At the HSE06-D3(BJ) on r2SCAN+rVV10 geometries level, an antiparallel bilayer of Sb2Te3 midway between AbCaB CbAcB and AbCaB AcBaC stacking (stacking written from the bottom layer up, anion sites capitalized) (remark: not checked against measurements; sensitive to the layer spacing, which this method didn't relax) shows an energy relative to AbCaB CbAcB stacking of 47.65 meV per unit cell.